## interstitial K in amorphous Si4O5N2, E_F at midgap
HSE06 on r2SCAN geometries results
remark: not checked against measurements; a learned potential made the glass
most stable charge state: 1 e

## interstitial La in H-free amorphous SiOC at 9% C, E_F at midgap
PBEsol on r2SCAN geometries results
remark: not checked against measurements; the glass is a bond-switching model
most stable charge state: 1 e

## extra Ca atom in organosilicate glass (SiCOH), CH2 bridge fraction 25%, E_F at midgap
HSE06 on r2SCAN geometries results
remark: not checked against measurements; the glass is a bond-switching model
most stable charge state: 2 e

## an extra Li atom in organosilicate glass (SiCOH) with two methyl groups to three Si, Fermi level at mid-gap
DD-PBE0 on r2SCAN geometries results
remark: not checked against measurements; the glass is a bond-switching model
most stable charge state: 1 e

## an extra Ni atom in hydrogenated amorphous silicon carbonitride (SiCN:H) with 39% H, Fermi level at mid-gap
PBEsol on r2SCAN geometries results
remark: not checked against measurements; the glass is a bond-switching model
most stable charge state: 0.00 e

## Pb-atom interstitial in amorphous SiCN:H film material with hydrogen concentration of 39 at.%, E_F at midgap
DFT-r2SCAN results
remark: not checked against measurements; the glass is a bond-switching model; no lower charge was tried
most stable charge state: 0.00 e

## silicon (Si) in Fd-3m, No. 227, interstitial boron atom at a 90° Shockley partial dislocation, Burgers vector 1/6⟨112⟩, line along ⟨110⟩, glide plane (111), core structure: glide set, with the single-period reconstruction, one defect per 15.4 Å of line
HSE06 on r2SCAN geometries results
remark: not checked against measurements
most stable charge state (at the core, Fermi level at mid-gap): 0.00 e
most stable charge state (in the bulk, Fermi level at mid-gap): 1 e
transition level above the bulk valence band (+1/0, at the core): 0.16 eV
transition level above the bulk valence band (0/-1, at the core): 0.65 eV
transition level above the bulk valence band (+1/-1, in the bulk): 0.89 eV

## interstitial Na atom in a-SiOₓ (x = 1.5), E_F at midgap
r2SCAN+rVV10 on r2SCAN geometries results
remark: not checked against measurements; the glass is a bond-switching model
most stable charge state: 1 e

## gallium arsenide (GaAs) in F-43m, No. 216, Cu substituting for Ga at the Ga core of a 30° Shockley partial, Burgers vector 1/6⟨112⟩, line along ⟨110⟩, glide plane (111), core structure: glide set, with its core atoms paired along the line, one defect per 16.0 Å of line
HSE06 on r2SCAN geometries results
remark: not checked against measurements
most stable charge state (at the core, Fermi level at mid-gap): 0.00 e
most stable charge state (in the bulk, Fermi level at mid-gap): -2 e
transition level above the bulk valence band (0/-2, at the core): 1.15 eV
transition level above the bulk valence band (0/-1, in the bulk): 0.12 eV
transition level above the bulk valence band (-1/-2, in the bulk): 0.49 eV

## an extra Zn atom in fluorosilicate glass (SiOF) with 7% F, Fermi level at mid-gap
DD-PBE0 on r2SCAN geometries results
remark: not checked against measurements; the glass is a bond-switching model; no lower charge was tried
most stable charge state: 0.00 e

## Sb-atom interstitial in amorphous SiCN:H film material with hydrogen concentration of 39 at.%, E_F at midgap
DD-PBE0 on r2SCAN geometries results
remark: not checked against measurements; the glass is a bond-switching model
most stable charge state: 0.00 e

## an extra Na atom in amorphous Al2O3, Fermi level at mid-gap
r2SCAN+rVV10 on r2SCAN geometries results
remark: not checked against measurements; a learned potential made the glass
most stable charge state: 1 e

## additional Al atom in F-doped silica glass (SiOF) with 7% F, E_F at midgap
DD-PBE0 on r2SCAN geometries results
remark: not checked against measurements; the glass is a bond-switching model
most stable charge state: 1 e

## interstitial Li in amorphous Na2Si2O5, E_F at midgap
DD-PBE0 on r2SCAN geometries results
remark: not checked against measurements; a learned potential made the glass
most stable charge state: 1 e

## interstitial La atom in organosilicate glass (SiCOH) with a single methyl group per Si, E_F at midgap
DFT-r2SCAN results
remark: not checked against measurements; the glass is a bond-switching model; a higher charge may be more stable
most stable charge state: 1 e

## interstitial Ru in amorphous Al3O3N, E_F at midgap
r2SCAN+rVV10 on r2SCAN geometries results
remark: not checked against measurements; a learned potential made the glass
most stable charge state: 1 e

## interstitial Rh in amorphous SiO2, E_F at midgap
DFT-r2SCAN results
remark: not checked against measurements; a learned potential made the glass
most stable charge state: 1 e

## additional Cs atom in F-doped silica glass (SiOF) with 7% F, E_F at midgap
HSE06 on r2SCAN geometries results
remark: not checked against measurements; the glass is a bond-switching model
most stable charge state: 1 e

## an extra Cu atom in organosilicate glass (SiCOH) with CH2 as a quarter of its bridges, Fermi level at mid-gap
DFT-r2SCAN results
remark: not checked against measurements; the glass is a bond-switching model
most stable charge state: 1 e

## extra Mo atom in amorphous SiO2 with one OH group per six Si, E_F at midgap
HSE06 on r2SCAN geometries results
remark: not checked against measurements; the glass is a bond-switching model; no lower charge was tried
most stable charge state: 1 e

## silicon carbide (SiC) in P63mc, No. 186, boron replacing carbon at the silicon-core 90° Shockley partial basal dislocation, 4H polytype, Burgers vector 1/3⟨1-100⟩, line along ⟨11-20⟩, glide plane (0001), core structure: glide set, with the double-period reconstruction, one defect per 12.3 Å of line
HSE06 on r2SCAN geometries results
remark: not checked against measurements
most stable charge state (at the core, Fermi level at mid-gap): -1 e
most stable charge state (in the bulk, Fermi level at mid-gap): -1 e
transition level above the bulk valence band (+1/-1, at the core): 1.46 eV
transition level above the bulk valence band (+1/0, in the bulk): 0.01 eV
transition level above the bulk valence band (0/-1, in the bulk): 0.59 eV

## interstitial Cu in amorphous Si4O5N2, E_F at midgap
r2SCAN+rVV10 on r2SCAN geometries results
remark: not checked against measurements; a learned potential made the glass
most stable charge state: 1 e

## Ca_i in a-C:H with 36 at.% H, E_F at midgap
DFT-r2SCAN results
remark: not checked against measurements; the glass is a bond-switching model; charge or spin leaves the guest in some cells
most stable charge state: 1 e

## interstitial K in H-free amorphous SiOC at 9% C, E_F at midgap
HSE06 on r2SCAN geometries results
remark: not checked against measurements; the glass is a bond-switching model
most stable charge state: 1 e

## an extra Cu atom in amorphous La2O3, Fermi level at mid-gap
DFT-r2SCAN results
remark: not checked against measurements; a learned potential made the glass
most stable charge state: 1 e

## additional Sn atom in F-doped silica glass (SiOF) with 7% F, E_F at midgap
r2SCAN+rVV10 on r2SCAN geometries results
remark: not checked against measurements; the glass is a bond-switching model
most stable charge state: 1 e

## interstitial K in amorphous Al3O3N, E_F at midgap
PBEsol on r2SCAN geometries results
remark: not checked against measurements; a learned potential made the glass
most stable charge state: 1 e

## interstitial Al in amorphous Al2O3, E_F at midgap
r2SCAN+rVV10 on r2SCAN geometries results
remark: not checked against measurements; a learned potential made the glass
most stable charge state: 3 e

## extra Mo atom in OSG (SiCOH) with a CH3:Si ratio of 1:3, E_F at midgap
DD-PBE0 on r2SCAN geometries results
remark: not checked against measurements; the glass is a bond-switching model; a higher charge may be more stable
most stable charge state: 1 e

## Ge in Fd-3m, P on Ge's site at the perfect screw dislocation, Burgers vector 1/2⟨110⟩, line along ⟨110⟩, core structure: glide set, reconstructed with a double period, one defect per 16.1 Å of line
HSE06 on r2SCAN geometries results
remark: not checked against measurements; an electronic state is unsure
most stable charge state (at the core, Fermi level 48% of the way up the gap): 1 e
most stable charge state (in the bulk, Fermi level 48% of the way up the gap): 1 e

## added Cu atom in a-SiN:H (H content 20 at.%), E_F at midgap
DFT-r2SCAN results
remark: not checked against measurements; the glass is a bond-switching model; the guest binds to a flaw of the glass in some cells
most stable charge state: 1 e

## an extra Al atom in amorphous In2O3, Fermi level at mid-gap
r2SCAN+rVV10 on r2SCAN geometries results
remark: not checked against measurements; a learned potential made the glass
most stable charge state: 3 e